Simulation summary

2H AlCu3 martensite(100) surface, slab thickness = 4.2 Å by DFT-PBEsol → surface energy per unit area 1.51 J m-2
PtHfSe2Te2 [Pm], 2D sheet, 1 ML by PBE+D3(BJ) (remark: doubtful) → DOS within ~0.2 eV of E_F 0.227 states/eV per atom
ordered CuGa0.5Al0.5Se2 [I-4], neutral vacancy on the copper sublattice (V(Cu)) (site 2 of 2), pure-element reservoirs, 40-atom supercell by r2SCAN+D3(BJ)-ATM (remark: doubtful: it includes the strain energy of another functional's geometry) → formation enthalpy 0.42 eV
WSiC2 [P3m1] by PBE+rVV10L → DOS within ~0.4 eV of E_F 0.339 states/eV per atom
C14 Al2Zr, aluminum-site silicon (Si(Al)) (site 1 of 2), substituted fraction x = 1/24 by DFT-PBEsol → ΔE_sub -0.01 eV
In2PBr [Pmn21] by PET-OMat-S+D3(BJ) (machine-learned potential) → min. optical phonon freq. at Γ (imag. as negative) 36.06 cm-1
NaSbSSe [R3m] by DFT-PBE → K_0 39 GPa
TiGeSi(001) surface [C2/c], slab thickness = 8.6 Å by DFT-PBE → vacuum work function 3.86 eV
CoAg2Cu [Ama2] by DFT-PBEsol → unit cell dimension a 4.322 Å, unit-cell parameter b 9.549 Å, lattice constant c 5.404 Å, calculated density 10.07 g cm⁻³, average nearest-neighbor distance ⟨d_NN⟩ 2.561 Å, minimum atomic pair distance r_min 2.470 Å
VTaN2(100) surface [Imm2], slab thickness = 7.1 Å by MACE-MPA-0 (machine-learned potential) → surface energy per unit area 2.00 J m-2
SrSnSe2 [R-3m] by DFT-PBEsol (remark: doubtful: it includes the strain energy of another functional's geometry) → formation energy from the elements -1.19 eV atom⁻¹
SiO2, (0001)-oriented slab, ~9 Å thick, outermost O replaced by S by DFT-PBE → conduction band minimum below the vacuum level 4.25 eV
ordered Ga1.5Al0.5O3 [R3], neutral gallium-on-aluminum antisite defect (Ga(Al)), pure-element reservoirs, 40-atom supercell by MACE-MPA-0 (machine-learned potential) → formation enthalpy 3.02 eV
InZn2AgSe4 [P1], neutral vacancy on the indium sublattice (V(In)), pure-element reservoirs, 32-atom supercell by PET-OMat-S (machine-learned potential) → formation enthalpy 2.82 eV
SnNaP [P6_3mc], neutral phosphorus interstitial (P(i)), pure-element reservoirs, 24-atom supercell by LAK (remark: doubtful: it includes the strain energy of another functional's geometry) → formation enthalpy 1.73 eV
Ta3VO10 [Amm2], Hf substituting for Ta (site 3 of 3), 1 in 9 by DFT-PBE (remark: doubtful: it includes the strain energy of another functional's geometry) → ΔE_sub 0.47 eV
NaYF4 [R-3m], (11-20) surface, 3.8 Å film by vdW-DF → ionization energy 8.26 eV
Al2NiMn [P4/mmm], neutral manganese-on-nickel antisite defect (Mn(Ni)), pure-element reservoirs, 32-atom supercell by MACE-MPA-0 (machine-learned potential) → formation enthalpy 0.90 eV
diamond cubic Si [Fd-3m], (001) surface, 8.2 Å film, hydrogen-capped by WC (remark: doubtful: it includes the strain energy of another functional's geometry) → surface energy referenced to the bulk and molecular H2 0.477 J m-2
rhombohedral Sb by DFT-PBEsol (remark: doubtful) → DOS within ~0.2 eV of E_F 0.087 states/eV per atom
SnGe2Te3 [Cm] by DFT-PBE → calculated band gap 0.26 eV
Zn7Mo [Fm-3m] by DFT-PBEsol → DOS within ~0.4 eV of E_F 0.276 states/eV per atom
TaNbO5 [Cm], (010) surface, 9.6 Å film by HSE06@PBE → conduction band minimum below the vacuum level 3.26 eV
ordered RuGa0.5Al0.5(110) surface [P4/mmm], slab thickness = 6.3 Å by DFT-PBEsol → surface energy per unit area 2.24 J m-2
Al2InPAs2(100) surface [I-4m2], slab thickness = 8.1 Å by DFT (LDA) (remark: doubtful: it includes the strain energy of another functional's geometry) → surface energy per unit area 0.84 J m-2
MoSi3C4 [P3m1] by GFN1-xTB (tight binding) → DOS within ~0.4 eV of E_F 0.427 states/eV per atom
Na3PS4, (001)-oriented slab, film thickness ~14 Å, plane indexed on the ordered lattice, Se replacing the outermost S atoms by DFT-PBEsol → average nearest-neighbor distance ⟨d_NN⟩ 2.366 Å, thickness between the outermost atoms 13.20 Å, distance from a substituted site to the nearest host atom in the film 2.215 Å
ordered Lu2Mg0.5Hg0.5S4 [F-43m] by PBE+D3(BJ) → average volume per atom 23.6 Å³/atom
NbRu2Al [Fm-3m] by WC → DOS within ~0.4 eV of E_F 0.123 states/eV per atom
ordered Ge0.25Si0.75 [P3m1], neutral vacancy on the silicon sublattice (V(Si)) (next to 4 Si), silicon-rich, 72 atoms/cell by DFT-r2SCAN (remark: doubtful) → formation enthalpy 2.81 eV
In2Al2PAs3 [R3m] by DFT-PBEsol → unit cell dimension a 4.117 Å, lattice constant c 40.48 Å
SbGaSe2Te [C2/m] by r2SCAN+D3(BJ) → DOS within ~0.2 eV of E_F 0.278 states/eV per atom